With GGA-PBEsol, we obtain for Y2HfGeO7 [Cm] (-0.8% uniaxial strain along [010]) a first-shell Ge bond distance (max.) of 1.797 angstrom and an average strain perpendicular to the loading direction of 0.242 %.
With GGA-PBE, we obtain for GeSi2N4 [Pm] (uniaxial strain ε = +1.5% along [010]) a first-shell Ge bond distance (max.) of 1.866 angstrom and an average strain perpendicular to the loading direction of -0.278 %.